First-principles data

Compound; Space group; System; Method; Remark; Result
SnCd5Se3TeS2; Cm, no. 8; cell parameters taken from SnGe5Se3TeS2; PBEsol; -; calculated band gap 0.00 eV
NiAu3In; I4mm, no. 107; -; PBEsol; -; volume 16.5 Å³ per atom
Xe; Im-3m; -; PET-OMat-S+D3(BJ) (machine-learned potential); -; energy relative to the hcp structure 5.72 meV/atom
AgAuGa2Se4; Ama2; -; r2SCAN; -; calculated band gap 0.00 eV
Zr2Pt3S5Se5; P3m1, no. 156; -; sX-LDA; -; calculated smallest direct gap 0.931 eV
ordered ReS1.5Se0.5; R3m, no. 160; -; vdW-DF3-opt2; doubtful: it relaxed to a cell whose proportions differ from the given one's by over 8%; density of states within about 0.4 eV of the Fermi level 0.817 states/eV per atom
Nb4W5; I4/mmm, no. 139; [110] axis strained uniaxially by +3.6%; PET-OMAD-S (machine-learned potential); -; "energy relative to the unstrained cell 12.71 meV/atom; uniaxial stress, positive in tension 6.965 GPa"
Cs2HAuBr6; I4/mmm; on the lattice of Cs2HAuI6; HSE06; -; "mean distance to the nearest neighbour 2.582 Å; mean distance from the Br site to its first shell of neighbours 2.199 Å"